First-principles data

one adsorbed Cu atom at a step along the close-packed direction of Cu(100) with an alternating Cu–Ta edge
functional: PBEsol
remark: the added element's arrangement is assumed
closest Cu contact distance at the base of the step: 2.38 Å
Bader charge at the step's foot: -0.02 e
Hirshfeld local magnetic moment magnitude at the bottom of the step: 0.00 μ_B